{"compound": "phosphorus on Mo sites in the tetragonal MoSi2(110) / N-terminated TiN(111) coincidence interface", "system": "most stable site, solute coverage 1 atom per 0.71 nm², 4:9 coincidence cell, 0.1° rotation, TiN strained 0.9% and 0.6%", "method": "r²SCAN", "remark": "an idealized interface, with no sites tried inside the TiN", "smallest P-N spacing around the P solute [Å]": 1.79, "smallest P-Si spacing around the P solute [Å]": 2.33, "net atomic charge of the P solute (Bader) [e]": -0.19, "Voronoi volume VV of solute P [Å^3]": 13.5}